First-principles data

Crystal	Space group	System	Method	Remark	Result	measured
Ag3NO4	P-43n	-	PBEsol	-	min. optical phonon freq. at Γ (imag. as negative) -60.82 cm⁻¹	-
trigonal ordered Mg0.5Zn0.5O	P3m1, trigonal	external pressure of 7.5 GPa	PBE	-	lattice constant a 3.223 Å; cell parameter along the c axis 10.33 Å; ρ_calc 4.351 g/cm^3; mean nearest-neighbor separation 1.959 Å; minimum first-shell distance around O 1.947 Å; longest O bond length in the first coordination shell 1.977 Å	-
Li2HgPb	P63/mmc	-	PET-OMat-S (machine-learned potential)	-	Hill shear modulus 4.78 GPa; Young's modulus (Voigt–Reuss–Hill average) 13.37 GPa; elastic stiffness c11 39.83 GPa; elastic stiffness c12 38.49 GPa; elastic stiffness c13 2.34 GPa; elastic stiffness c33 41.29 GPa	-
Sr2HfSi2O8	P4bm	-	SevenNet-l3i5 (machine-learned potential)	-	min. optical phonon freq. at Γ (imag. as negative) -50.22 cm⁻¹	-
orthorhombic ordered CdS0.5Se0.5	Amm2, orthorhombic	-	LDA	-	formation energy per atom -0.4 eV per atom	-
rhombohedral In	R-3m, rhombohedral	-	PBE	-	max. Γ phonon freq. (computed cell) 126.4 cm⁻¹	-
ferroelectric LiNbO3	R3c, rhombohedral	uniaxial strain ε = +1% along [1-100]	HSE06@PBE	-	calculated VBM–CBM gap 5.4 eV	unstrained LiNbO3 (R3c): optical gap 3.78 eV
tetragonal ordered Hf0.5Zr0.5Se2	I-4m2, tetragonal	uniaxial strain ε = +1.5% along [001]	PBE	-	min. optical phonon freq. at Γ (imag. as negative) -28.30 cm⁻¹	-
SnGeS2	Pmn21	-	rVV10	-	min. optical phonon freq. at Γ (imag. as negative) 40.09 cm⁻¹	-
tetragonal ordered Ge0.75Si0.25	P-4m2, tetragonal	-	TASK	-	calculated Eg^dir 1.198 eV	-
calcite-type MnCO3	-	(10-10) biaxial strain, ε = -1.5%	MACE-MPA-0 (machine-learned potential)	-	ΔE vs. the undeformed cell 2.290 meV/atom; avg. in-plane stress (+ = tension) -2.244 GPa	-
rhombohedral TaNb2MoCo8	R3m, rhombohedral	(0001) biaxial strain, ε = +2%	PBEsol	-	net spin moment 0.1 μ_B/atom	-
trigonal HfSnS2Se2	P3m1, trigonal	(0001) biaxial strain, ε = +1.5%	PBE+D3(BJ)	-	min. optical phonon freq. at Γ (imag. as negative) 24.08 cm⁻¹	-
orthorhombic CoCuAl2	Cmme, orthorhombic	ε_biax = +3% in the (001) plane, all other strains zero	EAM (force field)	doubtful: it relaxed to a cell whose proportions differ from the given one's by over 8%	ΔE vs. the undeformed cell 18.13 meV/atom; avg. in-plane stress (+ = tension) 6.784 GPa	-
trigonal Ga4Al2N3As3	P3m1, trigonal	-	PET-MAD-S 1.6 (machine-learned potential)	-	elastic stiffness c44 51.75 GPa; VRH Poisson's ratio 0.276; polycrystalline longitudinal sound velocity 5.885 km/s; transverse wave speed cT in a polycrystalline solid 3.273 km/s; Debye temperature derived from elastic moduli 428.1 K	-
PbTiN2	R-3m	at 2 GPa	LDA	-	density of states N(E) averaged over approximately EF ± 0.2 eV 0.133 states/eV per atom	-
trigonal ZnGeNAs	P3m1, trigonal	external pressure of 5 GPa	PBE	-	lattice constant a 3.472 Å; cell parameter along the c axis 6.269 Å; ρ_calc 5.758 g/cm^3; mean nearest-neighbor separation 2.112 Å; minimum first-shell distance around As 2.388 Å; longest As bond length in the first coordination shell 2.449 Å	-
orthorhombic ZrGeO4	Cmmm, orthorhombic	uniaxial strain ε = +2% along [100]	PBEsol	doubtful	static εr 25	-
trigonal PbSi3C2Ge2	P3m1, trigonal	-	PBE	doubtful: it includes the strain energy of another functional's geometry	formation energy per atom 0.2 eV per atom	-
monoclinic Fe5Co2Ni3	P2/m, monoclinic	uniaxial strain ε = +2% along [010]	MEAM (force field)	-	ΔE vs. the undeformed cell 2.543 meV/atom; tension-positive uniaxial stress 3.324 GPa	-
triclinic ordered Si2.75Ge0.25N4	P1, triclinic	uniaxial strain ε = +1% along [001]	r2SCAN	-	longest N bond length in the first coordination shell 1.839 Å; average Poisson strain -0.241 %	-
tetragonal HfWO5	I4mm, tetragonal	external pressure of 3 GPa	PBEsol	doubtful	reciprocal of the direction-averaged inverse hole effective mass 1.493 m_0	-
trigonal InGaAlSb3	P3m1, trigonal	strained +2.25% in shear between [1-100] and [0001]	PBE	-	mean nearest-neighbor separation 2.720 Å; minimum first-shell distance around Ga 2.703 Å; longest Ga bond length in the first coordination shell 2.737 Å	-
trigonal Al3AsSb2	P3m1, trigonal	-	r2SCAN	-	calculated Eg^dir 0.710 eV	-